| crystal | symmetry | system | functional | volume per atom [A^3/atom] |
|---|---|---|---|---|
| SiGe | Pmm2, no. 25 | - | SevenNet-0 (machine-learned potential) | 21.8 |
| GeSiO4 | Cmmm, no. 65 | biaxially strained by +1.6% in the (001) plane | rigid-ion Morse (force field) | 9.1 |
| Ni2Pt3Fe5 | P4/mmm, no. 123 | - | EAM (force field) | 12.1 |
| Ge2Sn | I-4m2, no. 119 | - | SevenNet-0 (machine-learned potential) | 27.9 |
| ZrWO5 | Amm2 | - | PBE | 14.6 |
| Zr2HfN3 | P-3m1, no. 164 | +1.5% uniaxial deformation along [0001] | CHGNet 0.3.0 (machine-learned potential) | 12.1 |
| AuYCs2Cl6 | Fm-3m, no. 225 | - | PBE | 31.8 |
| Zn2Cd2Be3Te7 | R3m, no. 160 | - | PBEsol | 27.1 |